α-Al₂O₃, La_Al–C_Al complex, charge +1, C1 symmetry, local vibrational mode: the 3rd highest of 3, mostly of atoms other than the defect's C
functional: r2SCAN
remark: its lab check passed, but had no case like this
mode frequency (harmonic): 1058 cm-1

α-quartz SiO₂(0001) with a geminal silanol density of 9.7 nm⁻², band of the bend of OH bonded to Si (3 modes per cell) at the reacting site before the step O-H* + SiMe3(NMe2) → O-SiMe3* + HNMe2, slab model with a cell area of 1.4 nm²
functional: r²SCAN+rVV10
remark: such values missed their lab check in r2SCAN+rVV10
intensity-weighted band centre (harmonic): 1039 cm-1
harmonic band position after H → D exchange: 785 cm-1

zincblende ZnS(110) surface with one H₂S adsorbed per surface Zn atom and 1/3 of the molecules dissociated to SH + H, band of the S-H stretch of hydrogen-bonded SH2 bonded to Zn (the higher in wavenumber of 2 such; one mode per cell) at the reacting site before the step S-H* + MoO2Cl2 → S-MoO2Cl* + HCl, slab model with a cell area of 1.2 nm²
functional: r²SCAN+rVV10
harmonic normal-mode frequency: 2247 cm-1
harmonic band position after H → D exchange: 1615 cm-1

adsorbate-free InP(110), band of the umbrella of CH3 bonded to Si (3 modes per cell) at the reacting site after the step SiMe3(NMe2) → SiMe3* + NMe2*, slab model with a cell area of 1.5 nm²
functional: rev-vdW-DF2
remark: the product may have lower forms
intensity-weighted band centre (harmonic): 1211 cm-1

H/Si(100)-(2×1) at 1 ML coverage (one H on each dimerized Si), band of the C-C stretch of CH3 bonded to C (mixed with the N-C stretch of CH2 bonded to C and N; the 3rd highest in wavenumber of 3 such; 2 modes per cell) at the reacting site after the step Si-H* + Hf(NEtMe)4 → Si-Hf(NEtMe)3* + HNEtMe, slab model with a cell area of 1.2 nm²
functional: r²SCAN+rVV10
remark: the product may have lower forms
intensity-weighted band centre (harmonic): 900 cm-1
harmonic band position after H → D exchange: 742 cm-1

bare (0001)-oriented Ru, band of the bend of CH bonded to two C and Ru (mixed with the C-C stretch of CH bonded to two C and Ru; the 4th highest in wavenumber of 6 such; 2 modes per cell) at the reacting site after the step RuCp2 → C10H9Ru* + H* (RuCp2 dissociates at a C-H bond of a ring), slab model with a cell area of 1.0 nm²
functional: rev-vdW-DF2
remark: such values missed their lab check in r2SCAN+rVV10; the product may have lower forms
intensity-weighted band centre (harmonic): 986 cm-1

amorphous InGaZnO4 with 6.9 OH per nm², band of the O-H stretch of hydrogen-bonded OH bonded to Ga and In (one mode per cell) at the reacting site after the step O-SiH2(NEt2)* + H2O → O-SiH2(OH)* + HNEt2 (earlier: SiH2(NEt2)2 binds at O-H and loses NEt2 as HNEt2), 1.2 nm² cell
functional: rev-vdW-DF2
remark: such values missed their lab check in r2SCAN+rVV10; one small patch, and a learned potential made the glass; the product may have lower forms
harmonic normal-mode frequency: 3063 cm-1

bare (111)-oriented Rh, band of the C-C stretch of CH bonded to two C and Rh (mixed with the bend of CH bonded to two C and Rh; the higher in wavenumber of 2 such; 2 modes per cell) at the reacting site before the step C5H5* + H* → CpH (earlier: CpH dissociates at a bond to H), slab model with a cell area of 1.0 nm²
functional: rev-vdW-DF2
remark: such values missed their lab check in r2SCAN+rVV10
intensity-weighted band centre (harmonic): 1271 cm-1

zinc-blende SiGe (F-43m), B on Ge's site next to Sb on Si's site, an ordered alloy, charge 0, C3v symmetry, local vibrational mode: the highest of 3, 2-fold degenerate
functional: r2SCAN
mode frequency (harmonic): 618 cm-1
harmonic mode frequency ω (64-site supercell, Brillouin zone sampled at one point): 628 cm-1
harmonic LVM frequency for ¹⁰B instead of ¹¹B at the defect B site: 643 cm-1

hydroxylated anatase TiO₂(001) with 4.7 terminal OH groups per nm², band of the bend of OH bonded to Ti (mixed with the torsion of OH bonded to Ti; the highest in wavenumber of 4 such; 2 modes per cell), slab model with a cell area of 1.3 nm²
functional: r²SCAN+rVV10
remark: such values missed their lab check in r2SCAN+rVV10; the real surface's full reconstruction is left out
intensity-weighted band centre (harmonic): 989 cm-1
harmonic band position after H → D exchange: 725 cm-1

bare h-La₂O₃(0001), gain peak (mostly the antisymmetric C-H stretch of CH3 bonded to Si; the higher in wavenumber of 2 such) in the infrared difference spectrum (after less before, reacting groups only, field normal to the surface, 20 cm-1 line width) of the step SiMe3(NMe2) → SiMe3* + NMe2*, slab model with a cell area of 1.2 nm²
functional: r²SCAN+rVV10
remark: such values missed their lab check in r2SCAN+rVV10; the product may have lower forms
harmonic normal-mode frequency: 3082 cm-1

cubic BAs (F-43m), C_As–C_As complex, charge 0, Cs symmetry, local vibrational mode: the 3rd highest of 12 found about its light atoms
functional: RPBE at r²SCAN's lattice
remark: the structure may be metastable in r2SCAN; further local modes may be missing
harmonic mode frequency ω (64-site supercell, Brillouin zone sampled at one point): 904 cm-1

m-ZrO₂, Hᵢ–Nb_Zr complex, charge +1, C1 symmetry, local vibrational mode: the 2nd highest of 2, a bend or wag of H across its bond to O
functional: PBEsol at r²SCAN's lattice
mode frequency (harmonic): 910 cm-1

rock-salt MgO, Sc_Mg–B_Mg complex, charge 0, C1 symmetry, local vibrational mode: the highest of 2
functional: PBEsol at r²SCAN's lattice
remark: its lab check passed, but had no case like this
mode frequency (harmonic): 841 cm-1

aminated m-HfO₂(001) (bridging NH₂: 3.8 nm⁻², bridging OH: 3.8 nm⁻²), band of the wag of NH2 bonded to two Hf (mixed with the twist of NH2 bonded to two Hf; 2 modes per cell) at the reacting site before the step N-H* + MoO2Cl2 → N-MoO2Cl* + HCl, slab model with a cell area of 1.1 nm²
functional: PBEsol
remark: such values missed their lab check in r2SCAN+rVV10
intensity-weighted band centre (harmonic): 686 cm-1

adsorbate-free GaN(10-10), band of the antisymmetric Ga-N stretch of N bonded to three Ga and Hf (the 2nd highest in wavenumber of 3 such; 2 modes per cell) at the reacting site after the step Hf(NMe2)4 → Hf(NMe2)3* + NMe2*, slab model with a cell area of 1.0 nm²
functional: r²SCAN+rVV10
remark: the product may have lower forms
intensity-weighted band centre (harmonic): 608 cm-1
harmonic band position after H → D exchange: 607 cm-1

β-Si3N4(0001) with 6.0 NH2 and 6.0 NH per nm², band of the C-C stretch of CH3 bonded to C (mixed with the N-C stretch of CH3 bonded to N; one mode per cell) at the reacting site after the step N-Hf(NH2)(NEtMe)2* + NH3 → N-Hf(NH2)2(NEtMe)* + HNEtMe (earlier: Hf(NEtMe)4 binds at N-H and loses NEtMe as HNEtMe, then NH3 replaces the grafted group's NEtMe with NH2, releasing HNEtMe), 1.5 nm² cell
functional: rev-vdW-DF2
remark: such values missed their lab check in r2SCAN+rVV10; the product may have lower forms
harmonic normal-mode frequency: 1024 cm-1

bare (111)-oriented Al, band of the C-O stretch of CO bonded to Ru (mixed with the C-O stretch of CO bonded to Al; the higher in wavenumber of 2 such; one mode per cell) at the reacting site after the step Ru(dmbd)(CO)3 → Ru(dmbd)(CO)2* + CO* (dmbd = 2,3-dimethylbutadiene), slab model with a cell area of 1.1 nm²
functional: r²SCAN+rVV10
remark: such values missed their lab check in r2SCAN+rVV10; the product may have lower forms
harmonic normal-mode frequency: 2013 cm-1
harmonic band position after H → D exchange: 2013 cm-1

Ge-I, Bi_Ge–Al_Ge complex, at the measured lattice, charge 0, C3v symmetry, local vibrational mode: the 2nd highest of 2, mainly a stretch of Bi-Al
functional: PBEsol
harmonic mode frequency ω (64-site supercell, Brillouin zone sampled at one point): 293 cm-1

wurtzite AlN (P6₃mc), Hᵢ–Y_Al complex, charge -1, Cs symmetry, local vibrational mode: the 2nd highest of 3
functional: HSE06 at r²SCAN's lattice
mode frequency (harmonic): 1513 cm-1

bixbyite In₂O₃ (Ia-3), N_O, charge +3, C1 symmetry, local vibrational mode: the only one, mainly a stretch of O-N
functional: RPBE at r²SCAN's lattice
remark: its lab check passed, but had no case like this
mode frequency (harmonic): 1304 cm-1

bare Cu(111), band of the skeletal bend at C bonded to Mo and O (mixed with the skeletal bend at Mo bonded to five C and four Cu; the highest in wavenumber of 3 such; 3 modes per cell) at the reacting site after the step Mo(CO)6 → Mo(CO)5* + CO*, 0.9 nm² cell
functional: PBEsol
remark: such values missed their lab check in r2SCAN+rVV10; the product may have lower forms
intensity-weighted band centre (harmonic): 574 cm-1

rhombohedral LaAlO3 (R-3c), N on O's site next to N on O's site, charge +2, C1 symmetry, local vibrational mode: the only one, mainly a stretch of N-N
functional: PBEsol at r²SCAN's lattice
remark: its lab check passed, but had no case like this
mode frequency (harmonic): 1392 cm-1

Ir(111) covered by a quarter monolayer of fcc-hollow O in a (2×2) structure, band of the symmetric C-H stretch of CH3 bonded to Pt (3 modes per cell) at the reacting site after the step Pt(MeCp)Me3 → C9H15Pt* + H* (Pt(MeCp)Me3 dissociates at a C-H bond of the ring's methyl), slab model with a cell area of 1.0 nm²
functional: r²SCAN+rVV10
remark: such values missed their lab check in r2SCAN+rVV10; the product may have lower forms
intensity-weighted band centre (harmonic): 3023 cm-1
anharmonic wavenumber ν̃_anh (Morse approximation): 2893 cm-1
harmonic band position after H → D exchange: 2161 cm-1

bare (110)-oriented Mo, band of the Si-H stretch of SiH bonded to three Mo (one mode per cell) at the reacting site after the step SiH3(NiPr2) → SiH3* + NiPr2*, slab model with a cell area of 1.1 nm²
functional: PBEsol
remark: such values missed their lab check in r2SCAN+rVV10; the product may have lower forms
harmonic normal-mode frequency: 2100 cm-1

BN (F-43m), C on B's site next to Mg on B's site, charge -2, C1 symmetry, local vibrational mode: the only one
functional: PBEsol at r²SCAN's lattice
remark: may lie within the host's longitudinal optical band
mode frequency (harmonic): 1344 cm-1

4H-SiC (P63mc), Mg on Si's site next to a vacancy of C, 4H polytype, charge 0, Cs symmetry, local vibrational mode: the 3rd highest of 3, mostly of atoms other than the defect's Mg, in a phonon gap
functional: PBEsol at r²SCAN's lattice
remark: its lab check passed, but had no case like this
mode frequency (harmonic): 673 cm-1

CuAu-type InGaAs₂, C_As–C_As complex, In and Ga in alternate (001) planes (the real alloy is mostly random), charge +2, C1 symmetry, local vibrational mode: the 2nd highest of 4 found about its light atoms
functional: PBEsol at r²SCAN's lattice
harmonic mode frequency ω (64-site supercell, Brillouin zone sampled at one point): 421 cm-1

B4 ZnO, N_O–N_O complex, charge -1, Cs symmetry, local vibrational mode: the 2nd highest of 3, shared by the defect's N and N
functional: HSE06 at r²SCAN's lattice
remark: its lab check passed, but had no case like this; may lie within the host's longitudinal optical band
mode frequency (harmonic): 608 cm-1

cubic ZnSe, V_Se–N_Se complex, charge -1, Cs symmetry, local vibrational mode: the 4th highest of 4, mostly of atoms other than the defect's N
functional: r2SCAN
remark: the structure may be metastable in r2SCAN; may lie within the host's longitudinal optical band
mode frequency (harmonic): 259 cm-1